Simulation summary

surface step (CH₃)₃CNH₂* + O* → (CH₃)₃CNH* + OH* on an Mo(110) slab carrying 10.7 preadsorbed O atoms per nm², 1.12 nm² of surface per periodic cell by optB88-vdW//rev-vdW-DF2 (remark: the same calculation in rev-vdW-DF2 missed its lab check on clean surfaces' barriers; the layer has a lower arrangement that the search missed; the layer rearranges into a higher form than its reference, and a lower one may exist) -> activation energy Ea (reference: reactants adsorbed separately) 1.21 eV, ΔΔE_TS (covered − clean, each vs. gas phase) 0.66 eV